hybrid DFT (HSE06) predicts that the (C<sub>N</sub>–Mg<sub>Al</sub>) defect complex in AlN (aluminum nitride) (charge -1, spin 1/2, about C3v symmetry, nucleus: Al with 4 N at 1.90 to 1.93 Å, 2.82 Å from the atom with the most spin) (remark: the isotropic part lacks core polarization) has a ²⁷Al principal hyperfine constant A<sub>ii</sub> (smallest in magnitude) of -2.31 MHz, a ²⁷Al principal hyperfine constant A<sub>ii</sub> (middle in magnitude) of -3.82 MHz and a ²⁷Al principal hyperfine constant A<sub>ii</sub> (largest in magnitude) of -3.82 MHz.
hybrid DFT (HSE06) predicts that the (C<sub>O</sub>–C<sub>O</sub>) defect complex in alpha-aluminum oxide (R-3c, rhombohedral) (charge 0, spin 1, about C1 symmetry, nucleus: Al with 5 O at 1.87 to 2.02 Å and 1 C at 1.97 Å, 2.78 Å from the atom with the most spin) (remark: the isotropic part lacks core polarization) has a ²⁷Al principal hyperfine constant A<sub>ii</sub> (smallest in magnitude) of 85.3 MHz, a ²⁷Al principal hyperfine constant A<sub>ii</sub> (middle in magnitude) of 85.7 MHz and a ²⁷Al principal hyperfine constant A<sub>ii</sub> (largest in magnitude) of 103 MHz.